Computed values

When Bi on P's site in MoP (P-6m2) is calculated with r²SCAN, the net Bader charge of bismuth is -0.08 e, the atomic magnetic moment of bismuth is 0 μB, the relaxation volume ΔV_rel is 13.8 Å^3, the minimum Bi-Mo distance is 2.63 Å and the minimum Bi-P distance is 3.15 Å.